Calculated properties

diamond cubic Si in Fd-3m, interstitial W, charge +1, spin 1/2, about C3v symmetry, nucleus: Si with 4 Si at 2.35 to 2.36 Å, 4.53 Å from the atom with the most spin, mean of 3 alike by DD-PBE0 on HSE06 geometries (remark: sensitive to the k-mesh; the isotropic part lacks core polarization) → isotropic ²⁹Si hyperfine coupling a -9.06 MHz, axial ²⁹Si hyperfine coupling b (A∥ = a + 2b) -0.43 MHz